Q: What does r²SCAN shifted to the HSE06 gap give for cubic perovskite RbHgF3 (Pm-3m, no. 221)?
A: The n(0) is 1.61, the ε_∞ is 2.59, the index of refraction at 589 nm is 1.63, the absorption threshold for vertical transitions at α = 1 μm⁻¹ is 5.16 eV, the theoretical blueshift of the absorption onset from the bandgap is 2.83 eV and the absorption threshold for vertical transitions at α = 10 μm⁻¹ is 5.38 eV.

Q: What does DFT-r2SCAN give for Gd6Al2GeS14 (P3, no. 143)?
A: The volume per atom is 21.6 Å³/atom.

Q: What does DFT-r2SCAN give for CaFe3Ge2 (P63/mmc, no. 194)?
A: The local magnetic moment on Ca is -0.05 μB and the local magnetic moment on Ge is -0.07 μB.

Q: What does r²SCAN+rVV10 give for K2Hg2Te2Se (C2/m, no. 12)?
A: The hole effective mass along the b axis is 0.34 m_e, the effective mass of holes normal to the (100) plane is 2.9 m_e and the hole eff. mass (c direction) is 4.6 m_e.

Q: What does DFT-r2SCAN give for Fe3Pt12Cu (P4/mmm)?
A: The N(E_F) is 0.71 per eV per atom.

Task: estimate the DFT-r2SCAN result for ThCr2Si2-type ScCo2Si2 (remark: metallic, and in good metals electrons carry most of the heat).
Answer: electronic heat conductivity λ_e at 300 K by the Wiedemann–Franz–Lorenz law 53 W/(m K), B/G ratio 1.63, longitudinal sound velocity 7.58 km s⁻¹, transverse elastic wave velocity v_t 4.41 km s⁻¹, mean acoustic wave velocity 4.89 km s⁻¹, Debye temperature 613 K and amorphous limit of the lattice thermal conductivity 1.6 W/(m K)

Q: What does DFT-r2SCAN give for CaNiSi (P213, no. 198)?
A: The bare plasma frequency ω_pl is 2.69 eV, the RMS Fermi velocity is 5.13 ×10⁵ m/s and the λ × ρ_0 is 35.4 ×10⁻¹⁶ Ω m².

Q: What does DFT-r2SCAN give for RbWSbO6 (Ima2, no. 46)?
A: The mean atoms-in-molecules (AIM) charge on Rb is 0.92 e, the mean atoms-in-molecules (AIM) charge on W is 3.17 e, the mean atoms-in-molecules (AIM) charge on Sb is 3.16 e and the mean atoms-in-molecules (AIM) charge on O is -1.21 e.

Q: What does DFT-r2SCAN give for Sr5Ga2Sn (I4/mcm, no. 140)?
A: The total spin moment M_spin with spin–orbit coupling (SOC) is 1.28 μB per formula unit.

Q: What does r²SCAN+U give for Ba2FeRhO6 (Fm-3m)?
A: The real permittivity ε′ at 633 nm is 3.6 and the imaginary dielectric function ε_2(633 nm) is 5.7.

Q: What does r²SCAN+rVV10 give for Ba2CdO2I2 (C2/m)?
A: The I 5p electron count per atom (filled states) is 5.7 and the barycentre of the filled part of the I 5p band referenced to the valence band edge E_v is -1.31 eV.

Task: estimate the r²SCAN+U result for Sr2ZnNi2(PO4)4 (P1, no. 1).
Answer: shear modulus 36.0 GPa, E-modulus 92.8 GPa, Poisson ratio (ν) 0.29, crystal density 4.06 g/cm³, inverse volume compressibility 72.1 GPa and universal anisotropy index A^U 0.65

Task: estimate the r²SCAN+rVV10 result for K2Hf(OH)6 (R-3).
Answer: EFG tensor eigenvalue V_zz for H 3.23 ×10²¹ V/m², asymmetry parameter η of the H EFG tensor 0.01, absolute value of the nuclear quadrupole coupling constant of hydrogen 0.223 MHz and highest nuclear quadrupole resonance frequency of hydrogen 0.168 MHz

Task: estimate the DFT-HSE06 result for KTlCaCl6 (P-31c, no. 163).
Answer: theoretical E_g (direct) 3.88 eV, theoretical energy gap including spin-orbit interaction 3.87 eV and theoretical lowest direct bandgap including spin-orbit interaction 3.87 eV

Q: What does r²SCAN+U give for Rb2PuHCl6 (P-1)?
A: The Rb 4p electron count per atom (filled states) is 6.0, the barycentre of the filled part of the Rb 4p band referenced to the valence band edge E_v is -9.93 eV, the Pu 6d electron count per atom (filled states) is 1.7, the Pu 5f electron count per atom (filled states) is 5.3, the barycentre of the filled part of the Pu 5f band referenced to the valence band edge E_v is -0.61 eV and the H 1s electron count per atom (filled states) is 0.5.

Task: estimate the DFT-r2SCAN result for Co2VGe (P63/mmc, no. 194).
Answer: Co–Ge nearest-neighbor distance 2.34 Å and Co–V nearest-neighbor distance 2.53 Å